Simulation summary

MgZrN2 (I41/amd, no. 141), (001) in-plane biaxial strain of -1% by r²SCAN -> energy relative to the unstrained cell 3.393 meV/atom, mean in-plane stress, positive in tension -4.647 GPa
hcp ruthenium by PBEsol+DMFT -> calculated band gap 0.00 eV [lab value: band gap = 0 eV (hexagonal, a metal, no gap)]
HfTaSi (P4/nmm) by HSE06 (remark: doubtful: it includes the strain energy of another functional's geometry) -> formation energy -0.74 eV per atom
CsRbSrSe2O8 (R3m, no. 160) by PBEsol -> calculated smallest direct gap 3.923 eV
CsInRuH6 (P312) by HSE06 -> volume 14.5 Å³ per atom
LuCuAl (P63/mmc, no. 194) by HISS+SOC -> volume 18.8 Å³ per atom
Pb2Cd2S3Se (R-3m, no. 166), sheared by +2.4% between the [1-100] and [0001] axes by r²SCAN -> energy relative to the unstrained cell 1.485 meV/atom, shear stress 0.828 GPa
CaCdO2 (P3121, no. 152) by MACE-MPA-0 (machine-learned potential) -> volume 16.9 Å³ per atom
TiRhSn (P63/mmc, no. 194), lattice fixed to that of TiRhGe by OFR2 -> density of states within about 0.2 eV of the Fermi level 0.602 states/eV per atom
SrAl2C2 (P-3m1, no. 164), (0001) in-plane biaxial strain of -0.5% by LAK -> volume 14.1 Å³ per atom
V2Mo3 (R-3m, no. 166) by WC -> calculated band gap 0.00 eV
Ba2PdGe (R3m, no. 160) by PBEsol (remark: without LO-TO splitting) -> highest zone-center phonon frequency 182 cm⁻¹
SrGaBS4 (P4/nbm, no. 125) by r²SCAN -> formation energy -1.23 eV per atom
Ba2ScZrO6 (Fm-3m, no. 225) by LDA -> formation energy -3.42 eV per atom
Al4NP3 (P-4m2, no. 115) by PBEsol -> bulk modulus 102 GPa
Na2PdS2 (Immm, no. 71) by r2SCAN+D3(BJ) -> hole mass (harmonic mean over directions) 1.168 m_e